Calculated properties

## rhombohedral Pt2Cu3 in R-3m
EAM (force field) results
elastic constant C44: 40.59 GPa
Poisson's ratio (Hill average): 0.370
longitudinal speed of sound in a polycrystal: 3.829 km/s
transverse speed of sound in a polycrystal: 1.741 km/s
elastic Debye temperature: 247.8 K

## TlSe-type thallium indium sulfide in I4/mcm
PET-OMAD-S (machine-learned potential) results
elastic constant C44: 9.33 GPa
Poisson's ratio (Hill average): 0.305
longitudinal speed of sound in a polycrystal: 2.770 km/s
transverse speed of sound in a polycrystal: 1.466 km/s
elastic Debye temperature: 167.3 K

## rhombohedral Ca2Pd3Ga in R-3m
SevenNet-l3i5 (machine-learned potential) results
elastic constant C44: 16.11 GPa
Poisson's ratio (Hill average): 0.363
longitudinal speed of sound in a polycrystal: 4.193 km/s
transverse speed of sound in a polycrystal: 1.946 km/s
elastic Debye temperature: 242.8 K

## tetragonal Cs5AuO2Se in P4/mmm
MACE-MPA-0 (machine-learned potential) results
elastic constant C44: 5.45 GPa
Poisson's ratio (Hill average): 0.292
longitudinal speed of sound in a polycrystal: 2.467 km/s
transverse speed of sound in a polycrystal: 1.336 km/s
elastic Debye temperature: 131.0 K

## tetragonal CdPbAs2 in I-42d
optB88-vdW results
elastic constant C44: 23.17 GPa
Poisson's ratio (Hill average): 0.321
longitudinal speed of sound in a polycrystal: 3.207 km/s
transverse speed of sound in a polycrystal: 1.647 km/s
elastic Debye temperature: 173.9 K

## rhombohedral Mn7Co in R-3m
MEAM (force field) results
elastic constant C44: 33.47 GPa
Poisson's ratio (Hill average): 0.384
longitudinal speed of sound in a polycrystal: 5.071 km/s
transverse speed of sound in a polycrystal: 2.198 km/s
elastic Debye temperature: 321.5 K

## rhombohedral TiNiO3 in R3c
r2SCAN results
remark: not the ground state
elastic constant C44: 78.59 GPa
largest spin moment on one atom: 1.636 μB
Poisson's ratio (Hill average): 0.317
longitudinal speed of sound in a polycrystal: 7.867 km/s
transverse speed of sound in a polycrystal: 4.074 km/s
elastic Debye temperature: 629.9 K
lab value: TiNiO3 (trigonal, R-3): ordered moment = 2.2 μB (for Ni, 4.2 K)

## rhombohedral Ti2BiAs in R-3m, cell parameters taken from Zr2BiAs
PET-MAD-S 1.6 (machine-learned potential) results
elastic constant C44: 14.88 GPa
Poisson's ratio (Hill average): 0.325
longitudinal speed of sound in a polycrystal: 3.387 km/s
transverse speed of sound in a polycrystal: 1.726 km/s
elastic Debye temperature: 201.7 K

## hexagonal TiV3C2N2 in P-6m2
PET-OMat-S (machine-learned potential) results
elastic constant C44: 156.1 GPa
Poisson's ratio (Hill average): 0.258
longitudinal speed of sound in a polycrystal: 9.574 km/s
transverse speed of sound in a polycrystal: 5.466 km/s
elastic Debye temperature: 861.2 K

## tetragonal FePt6In in P4/mmm
PET-OMat-S (machine-learned potential) results
elastic constant C44: 73.34 GPa
Poisson's ratio (Hill average): 0.367
longitudinal speed of sound in a polycrystal: 3.946 km/s
transverse speed of sound in a polycrystal: 1.811 km/s
elastic Debye temperature: 242.5 K

## rhombohedral NaLi2CrF6 in R-3
SevenNet-l3i5 (machine-learned potential) results
elastic constant C44: 22.93 GPa
Poisson's ratio (Hill average): 0.288
longitudinal speed of sound in a polycrystal: 5.495 km/s
transverse speed of sound in a polycrystal: 3.000 km/s
elastic Debye temperature: 438.5 K

## Zr2WAl in P4/mmm
PET-MAD-S 1.6 (machine-learned potential) results
elastic constant C44: 43.48 GPa
Poisson's ratio (Hill average): 0.343
longitudinal speed of sound in a polycrystal: 4.388 km/s
transverse speed of sound in a polycrystal: 2.147 km/s
elastic Debye temperature: 267.8 K

## tetragonal ordered Zr0.5Ti0.5FeIrGa in P-4m2
MACE-MPA-0 (machine-learned potential) results
elastic constant C44: 102.9 GPa
Poisson's ratio (Hill average): 0.326
longitudinal speed of sound in a polycrystal: 4.917 km/s
transverse speed of sound in a polycrystal: 2.497 km/s
elastic Debye temperature: 341.8 K

## cubic InAt in Fm-3m
PBEsol results
elastic constant C44: 2.92 GPa
Poisson's ratio (Hill average): 0.312
longitudinal speed of sound in a polycrystal: 2.075 km/s
transverse speed of sound in a polycrystal: 1.084 km/s
elastic Debye temperature: 104.8 K

## trigonal Mn2Rh3Bi in P-3m1
PET-OMat-S (machine-learned potential) results
elastic constant C44: 37.97 GPa
Poisson's ratio (Hill average): 0.383
longitudinal speed of sound in a polycrystal: 4.260 km/s
transverse speed of sound in a polycrystal: 1.856 km/s
elastic Debye temperature: 248.0 K

## rhombohedral GaAl3BN5 in R3m
PET-OMAD-S (machine-learned potential) results
elastic constant C44: 97.14 GPa
Poisson's ratio (Hill average): 0.300
Vickers hardness (empirical estimate): 14.55 GPa
longitudinal speed of sound in a polycrystal: 9.258 km/s
transverse speed of sound in a polycrystal: 4.947 km/s
elastic Debye temperature: 769.8 K

## RhSn2 in Fm-3m
HSE06 results
elastic constant C44: 32.61 GPa
Poisson's ratio (Hill average): 0.364
longitudinal speed of sound in a polycrystal: 4.273 km/s
transverse speed of sound in a polycrystal: 1.976 km/s
elastic Debye temperature: 239.9 K

## tetragonal ordered Cs0.5K0.5CaBi in P4mm
PET-OMat-S (machine-learned potential) results
elastic constant C44: 4.55 GPa
Poisson's ratio (Hill average): 0.294
longitudinal speed of sound in a polycrystal: 2.455 km/s
transverse speed of sound in a polycrystal: 1.326 km/s
elastic Debye temperature: 124.5 K

## tetragonal Zr2FeCo in P4/mmm
MACE-MPA-0 (machine-learned potential) results
elastic constant C44: 36.77 GPa
Poisson's ratio (Hill average): 0.339
longitudinal speed of sound in a polycrystal: 4.965 km/s
transverse speed of sound in a polycrystal: 2.450 km/s
elastic Debye temperature: 324.0 K

## cubic TiVO3 in Pm-3m
PET-OMat-S (machine-learned potential) results
remark: not the ground state
elastic constant C44: 64.00 GPa
Poisson's ratio (Hill average): 0.387
longitudinal speed of sound in a polycrystal: 7.701 km/s
transverse speed of sound in a polycrystal: 3.302 km/s
elastic Debye temperature: 498.7 K

## trigonal H8TiP2F6 in P-3m1
SevenNet-l3i5+D3(BJ) (machine-learned potential) results
elastic constant C44: 13.46 GPa
Poisson's ratio (Hill average): 0.360

## tetragonal Rb2CaSnTe4 in I-42m
PET-OMAD-S+D3(BJ) (machine-learned potential) results
elastic constant C44: 11.25 GPa
Poisson's ratio (Hill average): 0.280
longitudinal speed of sound in a polycrystal: 2.823 km/s
transverse speed of sound in a polycrystal: 1.560 km/s
elastic Debye temperature: 161.0 K

## cubic Mg2Ta2O7 in Fd-3m
vdW-DF2 results
elastic constant C44: 77.10 GPa
Poisson's ratio (Hill average): 0.240
longitudinal speed of sound in a polycrystal: 6.306 km/s
transverse speed of sound in a polycrystal: 3.690 km/s
elastic Debye temperature: 520.9 K

## rhombohedral Sn4CdSe2Te3 in R3m
MACE-MPA-0 (machine-learned potential) results
elastic constant C44: 14.36 GPa
Poisson's ratio (Hill average): 0.326
longitudinal speed of sound in a polycrystal: 2.845 km/s
transverse speed of sound in a polycrystal: 1.445 km/s
elastic Debye temperature: 155.3 K